Computed values

amorphous Si3N4 with 4.3 NH2 and 4.3 NH per nm², etch step (*N)3Si(NH2) + HF(g) → (*N)3SiF + NH3(g) (HF replacing NH2, with a neighbouring group of the surface as the proton's relay), at the Si that starts bonded to N at 1.72, N at 1.75, N at 1.77 and N at 1.77 Å, whose 1.72 Å bond breaks, 1.16 nm² cell / r²SCAN+rVV10 (remark: not checked against measurements; one patch of a glass that a learned potential made; one site of one small amorphous model; the surface is metastable, as it has a lower form) / binding energy of the reactant to the surface (negative if bound) -1.01 eV
m-hafnia, W substitutional on Hf neighboring the Hf vacancy, spin-polarized, total moment 1 μB at charge state +1 and 0 μB at charge state 0, not the lowest-energy structure but a metastable one at charge state 0 / HSE (remark: one charge is never the lowest (negative U); from an extrapolated curve; such barriers missed their lab check, and real ones can be far lower) / classical activation energy for electron capture at charge +1, from the CC diagram 0.95 eV
beta-Ga2O3 (C2/m), Hf on Ga's site next to Mg on Ga's site, charge +1, spin 1/2, on the Ga site with 6 O at a mean 2.00 Å and the Ga site with 6 O at a mean 2.00 Å, about C1 symmetry, nucleus: Mg with 6 O at 1.98 to 2.12 Å, part of the defect, 2.12 Å from the atom with the most spin / DD-PBE0 on HSE06 geometries (remark: the sign means little, as η is near 1) / ²⁵Mg quadrupolar coupling constant C_Q 7.09 MHz
single Zn adatom on clean tetragonal W₂N(001) (β-Mo₂N structure) / transition-state theory on rev-vdW-DF2 (remark: the same calculation in r2SCAN+rVV10 missed its lab check on barriers; a lower route may have been missed; the surface is metastable, as it has a lower form) / site-to-site jump frequency per path along the second-easiest direction at 25 °C 1.1 s⁻¹ / site-to-site jump frequency per path along the second-easiest direction at 100 °C 530 s⁻¹ / site-to-site jump frequency per path along the second-easiest direction at 250 °C 610000 s⁻¹ / site-to-site jump frequency per path along the second-easiest direction at 400 °C 3e+07 s⁻¹
ZrC (Fm-3m), interstitial Zn / optB86b-vdW on r²SCAN geometries (remark: not checked against measurements) / dissolution energy of Zn, referenced to bulk Zn 5.75 eV
acetylacetone (enol) adsorbed on GaN(0001), with H on three in four of the top Ga atoms, coverage 0.95 per nm², reacted: C5H9O2 (with H from the surface, on Ga) / r²SCAN+rVV10 (remark: not checked against measurements; the slab has an unscreened polarization field; other products may be lower) / adsorption energy with surface reaction, referenced to the gas-phase molecule (exothermic negative) -2.07 eV
aqueous cleavage of the Ge-Si bond of Ge(OH)-Si at a corner of a ten-atom cage cut from silicon and capped with H, as on a (111) face, with Si elsewhere (a cluster model of SiGe) by water, direct pathway with no adduct intermediate, in pure water, 3 extra water molecules treated explicitly / ωB97M-V/C-PCM//B3LYP-D4 (remark: this method missed its lab check) / relative Gibbs energy of the pre-reactive complex (25 °C, separated reactants as zero) 14.6 kJ/mol / ΔG(separated reactants → TS, 25 °C) for concerted Ge–O formation, Ge–Si cleavage and H transfer 162.1 kJ/mol / ΔG(separated reactants → product complex) at 25 °C 22.8 kJ/mol
the product complex of the gas-phase protolysis Ru(dmpd)2 + N2H4 → Ru(NH2NH)(dmpd) + Hdmpd, singlet; Hdmpd: 2,4-dimethyl-1,3-pentadiene, dmpd: 2,4-dimethylpentadienyl / PBE0-D3(BJ)//ωB97X-D3(BJ) (remark: not checked against measurements) / enthalpy minus the summed enthalpies of the isolated reactants, all at 298 K 56.8 kJ/mol
cubic calcium fluoride, interstitial Sn (Snᵢ) diffusion, path: the lowest for long-range travel, charge +2 / r²SCAN (remark: depends on the cell's size; a rival form or path lies close; it may have changed its form; not checked against measurements) / activation energy for migration in the most favorable orientation, (001) biaxial strain of +2% 2.484 eV
cubic gallium(III) arsenide, Sn substitutional on Ga neighboring the Ga vacancy, net spin moment: 2 μB for charge 0, 1 μB for charge -1 / DD-r²SCAN (remark: such values missed their lab check) / structural relaxation energy of the q = 0 state from the atomic positions of the q = -1 state 0.12 eV / HR factor, q = 0, starting at the q = -1 geometry 11 / effective phonon frequency ħΩ for charge state 0 in the 0/-1 configuration coordinate diagram 9 meV / structural relaxation energy of the q = -1 state from the atomic positions of the q = 0 state 0.13 eV / HR factor, q = -1, starting at the q = 0 geometry 9.8 / effective phonon frequency ħΩ for charge state -1 in the 0/-1 configuration coordinate diagram 12 meV
diamond cubic Si (Fd-3m), B on Si's site next to S on Si's site, net spin 0 μB at charge +1 and 1 μB at charge 0 / DD-r²SCAN (remark: such barriers missed their lab check, and real ones can be far lower) / Marcus electron-capture barrier, q = +1 0.62 eV
reaction Ir(C2H4)2(acac)(g) → Ir(s) + C2H4(g) + 5/2 C2H2(g) + 2 CO(g) + 3 H2(g), acac: acetylacetonate / optB88-vdW//rev-vdW-DF2 (remark: this method missed its lab check, putting depositions too far uphill) / electronic energy change of the reaction, ΔE 8.41 eV / reaction free energy at 200 °C with each gas at 1 bar 2.11 eV / reaction free energy at 300 °C with each gas at 1 bar 1.01 eV / reaction free energy at 400 °C with each gas at 1 bar -0.09 eV
Ni₂Al₃ (P-3m1, no. 164), vacancy-mediated Co diffusion, substitutional on the Ni site, paired with V_Ni / r²SCAN / magnetic moment of Co at the transition state 1.54 μ_B / V_rel (saddle point) 2.2 Å³ / shortest Co-Al interatomic distance at the saddle point 2.29 Å / shortest Co-Ni interatomic distance at the saddle point 2.79 Å
an N vacancy with added F near the interface of Al2O3 on GaN(0001), 6.2 Å into the GaN from interface 2, the N face, (000-1), of GaN against Al2O3 / HSE (remark: one site in one model; shallow levels aren't counted) / equilibrium trap charge state with the Fermi level at E_v of GaN 2 e / q (E_F at GaN CBM) 0.00 e
wurtzite AlN (P63mc), Sc on Al's site next to interstitial H, charge -1, atom: Sc with 1 H at 1.83 Å and 4 N at 2.07 to 2.12 Å, part of the defect / PBEsol ΔSCF on r²SCAN geometries (remark: such values missed their lab check, which had only other elements) / Sc 2p binding energy minus that of scandium substituting for aluminum in charge state 0 -0.87 eV
CH₃ adlayer on the Al/Cu-terminated (001) surface of η2-CuAl (axis setting b < c < a), periodic surface cell of 1.23 square nanometres / rev-vdW-DF2 / work function Φ at 8.1 nm⁻² 5.01 eV / layer-averaged Bader charge of the adsorbates at a surface density of 8.1 nm⁻² -0.67 e / work function Φ at 8.9 nm⁻² 4.76 eV / layer-averaged Bader charge of the adsorbates at a surface density of 8.9 nm⁻² -0.66 e
O₂ adsorbed on bare tetragonal SrTiO₃(001) with SrO termination, molecularly adsorbed at 0.83 per nm² / HSE06-D3//r²SCAN+rVV10 (remark: not checked against measurements; the real surface's reconstruction is left out) / adsorption energy (negative if bound) -0.05 eV
beta-ZrF₄ (-111), ligand transfer F* + In(CH3)3 → CH3* + InF(CH3)2, which hands CH3 to a top Zr atom (originally bonded to 6 F), in-plane supercell area: 1.80 nm2 / HSE06-D3(BJ)//r²SCAN+rVV10 (remark: not checked against measurements; a ligand has nearly transferred in the adsorbed state) / initial-state adsorption energy E_ads (negative values indicate binding) -0.87 eV
rutile (titania), Co substitutional on Ti, charge -2, spin 3/2, about D2h symmetry, nucleus: O with 3 Ti at 1.95 to 1.97 Å, 4.53 Å from the atom with the most spin, mean of 2 alike / r²SCAN on HSE06 geometries (remark: in a test radical the isotropic part was over 25% off the all-electron value) / isotropic hyperfine interaction with the oxygen-17 nucleus -0.28 MHz / uniaxial hyperfine constant b of the oxygen-17 nucleus (A∥ = a + 2b) -0.21 MHz
hydroxylated rutile SnO2(110), with 4.7 terminal OH and 4.7 bridging OH per nm², W atom (in F5W; bonded to 5 F, and to O of the surface) of the adsorbed product of the step O-H* + WF6 → O-WF5* + HF, coverage 0.78 per nm² / HSE06 ΔSCF on r²SCAN+rVV10 geometries (remark: its lab check passed, but had no case like this; its calibration, in a metal, may not carry over; the product may have lower forms; less sure, as electrons probably drifted into a level that the hole pulls down; functionals disagree widely; less sure for a transition metal in a compound) / binding energy E_b of the tungsten 4f7/2 level with respect to the vacuum level of the surface without adsorbates (calibrated to one measured line) 43.17 eV
ferroelectric Pca2_1 ZrO₂(001) film sandwiched between Mo(110) electrodes under short-circuit conditions, 8 cation planes thick, bcc Mo strained to fit the film, abrupt single-domain model, polarization counted from cubic fluorite, with 1/2 N added for each outermost cation at its top interface, polarized away from the top interface / PBEsol with a finer k-mesh on r²SCAN+rVV10 geometries (remark: not checked against measurements; includes any change in the interface's reconstruction) / uncorrected N incorporation energy at the stoichiometric interface, referenced to N₂ at 0 K -2.03 eV per N added
V_O near the interface of amorphous HfO₂ deposited on monolayer WS₂, a-HfO₂ side, 6.1 Å from interface 2, site with 3 Hf nearest neighbors / r²SCAN+rVV10 (remark: one site in one model; a nearby site is lower; a lower state of another sort isn't counted; not converged with the cell's size; a lower structure may be missing; the same calculation in HSE06 missed its lab check) / U_eff = E(q+1) + E(q−1) − 2E(q) at q = +1 -0.53 eV
vapor-phase protonolysis MeCpPtMe3 + HCl → Pt(CH₃)₃Cl + MeCpH, MeCpH: 1-methylcyclopentadiene / ωB97X-D3(BJ) / reaction entropy change ΔS at 298 K and a pressure of 1 bar 52.7 J/(mol K)
single Cu adatom on the W(110) surface alloy with 25 at.% Zn in the outermost layer / transition-state theory on PBEsol (remark: not checked against measurements; the added element's arrangement is assumed; the prefactor is assumed, and may be tenfold off) / hop frequency per pathway in the easiest direction at 25 °C 22000 s⁻¹ / hop frequency per pathway in the easiest direction at 100 °C 1.4e+06 s⁻¹ / hop frequency per pathway in the easiest direction at 250 °C 1.7e+08 s⁻¹ / hop frequency per pathway in the easiest direction at 400 °C 2.5e+09 s⁻¹
TaN (P-6m2), Sn migration by the vacancy mechanism, on N's site, paired with a vacancy of N / r²SCAN (remark: a structure wasn't relaxed in its final electronic state) / q_Bader(Sn) at the transition state -0.75 e / magnetic moment of Sn at the transition state 0 μ_B / V_rel (saddle point) 23.7 Å³ / shortest Sn-Ta interatomic distance at the saddle point 2.42 Å / shortest Sn-N interatomic distance at the saddle point 2.94 Å
reaction TaCl₅* → TaCl₄* + Cl* on Al-terminated Al₃Ta(110) precovered with 7.2 Cl per nm², periodic surface cell of 1.4 square nanometres / optB88-vdW//rev-vdW-DF2 (remark: the same calculation in rev-vdW-DF2 missed its lab check on clean surfaces' barriers; the barrier may be far too high, as the path may not begin at the reactant's lowest pose; the surface itself rearranges; counts from the reactant's rearranged layer; may include a further rebuilding of the surface; DFT didn't follow the whole path; it binds differently on the clean surface) / change in transition-state energy from the clean surface, with both energies relative to the gas 2.44 eV
slab of hexagonal wurtzite Zn₀.₆₇Mg₀.₃₃O(0001) in contact on both sides with the N-terminated surface of short-circuited MoN(0001) electrodes, 8 cation layers thick, ordered alloy with zigzag minority-cation chains, NiAs-type MoN strained to match the film, abrupt interfaces, single domain / RPBE on r²SCAN+rVV10 geometries (remark: the same calculation in HSE06 missed its lab check; an electrode reconstructed; carriers spilled into the film in r2SCAN+rVV10, so barriers and fields reflect a pinned band edge, not the interface) / n-type Schottky barrier with polarisation pointing away from the interface 1.92 eV / E_C − E_F at the interface that the polarisation points towards 1.43 eV / p-type Schottky barrier with polarisation pointing away from the interface -0.07 eV / Schottky barrier for holes Φ_Bp (P toward the contact) 0.42 eV
Pd_W in a-W₂C, averaged over sites / PBEsol on r²SCAN geometries (remark: not checked against measurements; a learned potential made the glass; only 1 site gave a value; sites were chosen for an easy hop of the host's atom) / E_b(solute–V_W), neighbouring pair, positive for attraction -0.76 eV / barrier to jump into a neighbouring W vacancy 0.70 eV / ΔE_a vs W self-diffusion, vacancy hop (barrier difference − binding) 0.51 eV
α-cristobalite SiO₂(101) surface with 4.9 single silanol groups per nm², V atom (in C9H22O4V; bonded to 4 O, and to O of the surface) of the adsorbed product of the step O-H* + VO(OiPr)3 → O-V(OH)(OiPr)3*, surface coverage 0.61 nm⁻² / PBEsol ΔSCF on r²SCAN+rVV10 geometries (remark: its lab check passed, but had no case like this; its calibration, in a metal, may not carry over; the product may have lower forms; less sure for a transition metal in a compound) / binding energy E_b of the vanadium 2p3/2 level with respect to the vacuum level of the surface without adsorbates (calibrated to one measured line) 522.67 eV
Mg-doped zincblende AlN (6.25% cation substitution) with charge-compensating vacancies on 2.08% of the N sites, fully relaxed, single Al₄₅Mg₃N₄₇ SQS / HSE06 on r²SCAN+rVV10 geometries (remark: this method missed its lab check) / computed bandgap energy (counting any defect levels) 2.11 eV
gaseous Ga(SiH3)2, name: bis(silyl)gallium / G0W0@ωB97X-D3(BJ)//ωB97X-D3(BJ) (remark: not checked against measurements) / ionization energy of occupied level 1, counted from the highest, degenerate levels grouped 7.2 eV / ionization energy of occupied level 2, counted from the highest, degenerate levels grouped 9.1 eV / ionization energy of occupied level 3, counted from the highest, degenerate levels grouped 9.5 eV / ionization energy of occupied level 4, counted from the highest, degenerate levels grouped 12.5 eV / ionization energy of occupied level 5, counted from the highest, degenerate levels grouped 12.9 eV / ionization energy of occupied level 6, counted from the highest, degenerate levels grouped 13.6 eV
a-In–Ga–Zn–O with cation ratio In:Ga:Zn = 1:1:2, In atom (bonded to 5 O and 1 H; to 6 O without the defect; 2.02 Å from the defect) at an O vacancy with one H 4.3 Å away (charge -1; as H on metal; the missing O was bonded to 2 In and 2 Zn; the metals nearest to the vacant site are In at 1.7 Å, Zn at 1.9 Å, Zn at 2.0 Å, Zn at 2.6 Å and Zn at 3.3 Å) / LAK on r²SCAN geometries (remark: such values missed their lab check, which had only other elements; a learned potential made the glass; it may ionize in a larger cell; metals trap two of the electrons, and in HSE06 such forms are almost never as stable as charge +1; includes a lasting rearrangement of the glass) / C_Q (e²qQ/h) of ¹¹⁵In 198 MHz